Computed values

Ga$_2$RaBr$_6$ [R3], free-standing 2D crystal, 1L | rVV10 | hole mass (harmonic mean over directions) 6.585 m_e
monoclinic ordered Ga0.75Al0.125In0.125As0.75Sb0.25 [Pm, #6] | r2SCAN+D3(BJ) (remark: doubtful: the gap is so narrow that the bands may be inverted) | hole mass (harmonic mean over directions) 0.096 m_e
Sn$_2$SiN$_4$ [Imma] | DFT-PBEsol | hole mass (harmonic mean over directions) 0.931 m_e | shear modulus (Hill average) 120.8 GPa | Young's modulus (Hill average) 303.0 GPa | highest zone-centre vibration of the computed cell 797.6 cm⁻¹ | energy of mixing from Si3N4 and Sn3N4 in the Fd-3m structure 116.9 meV/atom | Poisson's ratio (Hill average) 0.254
Pt$_2$HfS$_3$Se$_3$ [Cm], free-standing 2D crystal, 2 layers thick | r2SCAN+D3(BJ) | hole mass (harmonic mean over directions) 0.246 m_e
Sn$_2$Pb$_8$Se$_3$S$_3$Te$_4$ [Amm2] | DFT-r2SCAN | hole mass (harmonic mean over directions) 0.213 m_e
Cd3HgSeS3 [Amm2] | PBEsol+D3 (remark: doubtful: the gap is so narrow that the bands may be inverted) | hole mass (harmonic mean over directions) 0.107 m_e
La2Se3S [Imm2] | DFT-r2SCAN (remark: doubtful) | hole mass (harmonic mean over directions) 0.557 m_e
CuSrO$_4$ [P$\bar{1}$] | HLE16 (remark: doubtful) | hole mass (harmonic mean over directions) 3.954 m_e
GaIn$_3$P$_3$Sb [Amm2] | r2SCAN+SOC | hole mass (harmonic mean over directions) 0.112 m_e
ZnLi$_2$Si [F$\bar{4}$3m] | DFT-r2SCAN | hole mass (harmonic mean over directions) 0.122 m_e
InSiS$_3$, free-standing 2D crystal | DFT-HSE06 | hole mass (harmonic mean over directions) 2.516 m_e
TaGaBaO$_5$ [C2/c] | r2SCAN+D3(BJ) | hole mass (harmonic mean over directions) 2.786 m_e
HgAg$_2$SiSeTe$_3$ [Cm] | DFT-r2SCAN | hole mass (harmonic mean over directions) 0.192 m_e
V$_2$CdCaO$_7$ [C2] | DFT-PBEsol (remark: doubtful: two programs disagree under PBEsol) | hole mass (harmonic mean over directions) 3.069 m_e
Bi$_4$SiGeO$_{10}$ [Cm] | SCAN | hole mass (harmonic mean over directions) 1.405 m_e
Zn$_4$BeSe$_3$Te$_2$ [Imm2] | DFT (LDA) | hole mass (harmonic mean over directions) 0.219 m_e
Na2Ta2SeS3 [P3m1] | DFT-r2SCAN | hole mass (harmonic mean over directions) 0.607 m_e
PtSnZrSeS$_5$ [Cm] | MS1 | hole mass (harmonic mean over directions) 1.065 m_e
Sb$_2$S$_3$ [P$\bar{1}$], free-standing 2D crystal, 1L | DFT (LDA) | hole mass (harmonic mean over directions) 1.082 m_e
CrPbO$_4$ [I4$_1$/a] | OFR2 | hole mass (harmonic mean over directions) 0.961 m_e
Ga$_4$Al$_2$Te$_3$S$_3$ [Cm] | DFT (LDA) | hole mass (harmonic mean over directions) 0.472 m_e
In$_2$SiS$_2$Se [P$\bar{1}$], free-standing 2D crystal, 2 layers thick | r2SCAN+rVV10 | hole mass (harmonic mean over directions) 0.842 m_e
NiMg$_2$Br$_6$ [C2/m] | r2SCAN+rVV10 (remark: doubtful) | hole mass (harmonic mean over directions) 1.051 m_e
SbGaO$_3$ [Cm] | DFT-HSE06 | hole mass (harmonic mean over directions) 1.395 m_e
AuKSeS [I4/m] | v2-sregTM | hole mass (harmonic mean over directions) 2.054 m_e
SrLi$_4$As$_2$ [R$\bar{3}$m] | mBEEF | hole mass (harmonic mean over directions) 0.422 m_e
Ga$_3$In$_3$S$_2$Te$_4$ [Cm], free-standing 2D crystal, 1L | r2SCAN+D3(BJ) | hole mass (harmonic mean over directions) 0.342 m_e
Ba2MgP2 [Cmc21] | DFT-r2SCAN | hole mass (harmonic mean over directions) 0.568 m_e
Sn$_3$MgO$_4$ [C2/m] | DFT-r2SCAN | hole mass (harmonic mean over directions) 0.786 m_e
Fr$_5$Br$_2$I$_3$ [C2/m] | DFT-r2SCAN (remark: doubtful) | hole mass (harmonic mean over directions) 1.927 m_e
CuAsF$_5$ [C2/c], free-standing 2D crystal, 1L | r2SCAN+D3(BJ) (remark: not the ground state) | hole mass (harmonic mean over directions) 1.461 m_e | largest spin moment on one atom 0.783 μB
Bi$_4$Sb$_2$Se$_4$S$_2$Te$_3$ [P$\bar{1}$] | HSE06+D3 (remark: doubtful) | hole mass (harmonic mean over directions) 1.120 m_e